Simulation summary

r2SCAN predicts that an O atom (bonded to 3 In; 3.01 Å from the defect) at an O vacancy (charge 0; the missing O was bonded to 2 In and 1 Ga; nearest metals In at 1.5 Å, Ga at 1.9 Å, Zn at 3.0 Å, In at 3.1 Å and Ga at 3.4 Å) in low-density a-InGaZnO₄ model with ρ = 4.75 g·cm⁻³ (remark: not checked against measurements; a learned potential made the glass; includes a lasting rearrangement of the glass; with the core hole its sign may differ) has an initial-state ΔBE(O 1s) vs. the O mean in the defect-free film of -0.36 eV and a defect-induced initial-state shift in the O 1s binding energy of the same atom of -0.07 eV.